[r2SCAN-D4//ωB97X-D3(BJ)] product complex of the gas-phase protolysis Ir(Me-amd)(CO)2 + HCl → IrCl(CO)2 + HMe-amd, singlet; HMe-amd: N,N'-dimethylacetamidine, Me-amd: N,N'-dimethylacetamidinate (remark: not checked against measurements): enthalpy at 298 K relative to the separated reactants = -130.3 kJ/mol
[PBE0-D3(BJ)//ωB97X-D3(BJ)] protonolysis intermediate (PtF6 + CH3OH → Pt(CH3O)F5 + HF, gas phase), triplet, whose only reacting bonds are the old Pt-F and the new H-F (remark: not checked against measurements; strong spin-orbit coupling is left out): enthalpy at 298 K relative to the separated reactants = -39.4 kJ/mol
[PBE0-D3(BJ)//ωB97X-D3(BJ)] reactant complex (RC) for the abstraction RhH(CO)4(g) + O(g) → Rh(CO)4(g) + OH(g), triplet (remark: not checked against measurements): enthalpy at 298 K relative to the separated reactants = -34.9 kJ/mol
[ωB97M-V//ωB97X-D3(BJ)] reactant complex of the gas-phase abstraction Al(CH3CH(CH3)O)(CH3)2 + CF3 → Al(CH3C(CH3)O)(CH3)2 + CHF3, doublet (remark: not checked against measurements): enthalpy at 298 K relative to the separated reactants = -12.9 kJ/mol
[ωB97M-V//ωB97X-D3(BJ)] product complex of the gas-phase ligand exchange Mo(CH2CHCH2)Cp(CO)2 + GeH4 → MoHCp(CO)2 + GeH3CH2CHCH2, singlet (remark: not checked against measurements): enthalpy at 298 K relative to the separated reactants = 25.7 kJ/mol
[ωB97M-V//ωB97X-D3(BJ)] reactant complex (RC) for the ligand-exchange reaction NbHCl4 + BH3 → NbH2Cl3 + BH2Cl in the gas phase, singlet (remark: not checked against measurements): enthalpy at 298 K relative to the separated reactants = -111.9 kJ/mol
[PBE0-D3(BJ)//ωB97X-D3(BJ)] reactant complex (RC) for the abstraction Hf(CH3O)4(g) + O(g) → Hf(CH3O)3(HCHO)(g) + OH(g), triplet (remark: not checked against measurements): enthalpy at 298 K relative to the separated reactants = -48.2 kJ/mol
[PBE0-D3(BJ)//ωB97X-D3(BJ)] RuH2(PF3)3···HI precursor complex on the gas-phase oxidative-addition pathway to RuH3I(PF3)3, singlet (remark: not checked against measurements): enthalpy at 298 K relative to the separated reactants = -87.9 kJ/mol